First-principles data

- sodium orthothioborate (Na$_3$BS$_3$) (C2/c), +4.5% shear strain between [001] and [010]: GGA-PBEsol (remark: without LO-TO splitting) highest zone-center phonon 797 cm⁻¹
- ReMoTe$_4$ (P$\bar{6}$m2): r²SCAN magnetic moment 0.2 μB per atom
- AlInSc$_3$N$_5$ (Cm), +3.6% biaxial strain in the (100) plane: r²SCAN longest distance from N to its first shell of neighbours 2.494 Å, strain normal to the (100) plane -1.736 %
- MoTi$_4$N$_5$ (C2/m), -3% biaxial strain in the (001) plane, other dimensions held: PET-OMAD-S (machine-learned potential) energy relative to the unstrained cell 37.55 meV/atom, mean in-plane stress, positive in tension -22.92 GPa